Computed values

Crystal, Symmetry, System, Theory, Remark, Electron affinity χ [eV], experiment
CaCdF₄ (101), #123, d_slab = 6.4 Å, PBE0@PBE, -, 3.01, -
β-Ge3N4, P63/m, "(0001) surface, 6.2 Å film", PBEsol, -, 5.04, -
ordered Ga₀.₅Al₀.₅As₀.₅Sb₀.₅ (11-20), #156, d_slab = 6.3 Å, LDA, -, 4.76, -
Be₃MgO₄ (11-20), #156, d_slab = 4.3 Å, HSE06@PBE, -, 1.93, -
ClCu, #138, "two-dimensional crystal, 3-layer stack", PBE+D3(BJ), -, 3.49, -
CdPbSSe (11-20), #160, d_slab = 6.1 Å, HSE06@PBE, -, 3.25, -
Al₂GaP₃ (11-20), #156, d_slab = 7.7 Å, MS2, -, 4.30, -
1T-HfS2, P-3m1, "sheet, 1 layer", HSE06@PBE, -, 4.76, -
PbSSeSn (11-20), #160, d_slab = 12.6 Å, PBEsol, -, 3.55, -
Y2ScAlO6, P-6m2, "(11-20) surface, 5.3 Å film", WC, -, 1.55, -
S₂SeZn₃ (100), #44, d_slab = 7.7 Å, PBEsol, -, 3.66, -
ordered Sc₀.₅Ga₀.₅N (11-20), #156, d_slab = 10.1 Å, PW91, -, 2.47, -
ordered AlP₀.₂As₀.₈ (010), #8, d_slab = 6.0 Å, HSE06@PBE, -, 4.89, -
AsGa₃P₂ (110), #36, d_slab = 3.8 Å, PBE, -, 3.61, -
O₂Zr (100), #137, d_slab = 7.2 Å, TPSS, -, 2.20, O2Zr (phase not stated): electron affinity 2.5 eV
AgBiClP, -, "two-dimensional crystal, with +1% equibiaxial strain applied in the sheet plane", HSE06, doubtful, 3.65, -